DFT results

Calculations on interstitial Ru in GaAl3P4 (space group P-43m) (an ordered alloy) with DFT-HSE06 yield a nearest-neighbor Ru-Al distance (charge state +2) of 2.54 Å, a nearest-neighbor Ru-Al distance (charge state +1) of 2.51 Å, a nearest-neighbor Ru-Al distance (charge state 0) of 2.48 Å and a nearest-neighbor Ru-P distance (charge state -2) of 2.49 Å.